DFT results

Calculations on a (0001)-oriented surface of Al₂Zn₇Mg₁₂ [P3̄] with the study of adsorption in HSE06 (starting from r2SCAN's structures) yield a HSE06 ΔE_ads(Cl) of -1.67 eV, a HSE06 adsorption energy of OH of -1.50 eV and a HSE06 adsorption energy of Cl relative to that of OH of -0.17 eV.
With the study of adsorption in HSE06 (starting from r2SCAN's structures), we obtain for the (001) surface of Ti5Ag4 [P4/nmm] (remark: on one of two sides that nearly tie) a HSE06 ΔE_ads(Cl) of -1.10 eV.